SrCdGeTe₄, (100)-oriented film, thickness ≈ 13 Å, indices referred to the ordered cell / HSE06@PBE / electron affinity 4.66 eV
diamond cubic Si(111) surface (space group Fd3̄m), 15.7 Å thick hydrogen-passivated film / revPBE (remark: doubtful: it includes the strain energy of another functional's geometry) / surface energy relative to the bulk and H2 molecules 0.124 J/m²